Simulation summary

Compound, System, Method, Remark, Calculated mean energy of the lowest majority-spin V d gap level relative to the VBM [eV], Calculated bottom of the lowest majority-spin V d level in the gap (above the valence band edge) [eV], Calculated top of the lowest majority-spin V d level in the gap above the valence band edge [eV], Filling of the lowest majority-spin V d level in the gap [%], Share on V of the lowest majority-spin V d level in the gap [%]
"HfS₂, P-3m1 phase, with 11.1% of Hf replaced by V (1.7 × 10^21 cm^-3)", "neutral dopants periodically arranged in the layered bulk, cell fixed to the undoped r2SCAN+rVV10 one, spin-orbit interaction omitted", LAK on r2SCAN+rVV10 geometries, not checked against measurements; the valence band edge is ill-defined, 0.10, -0.08, 0.25, 52, 69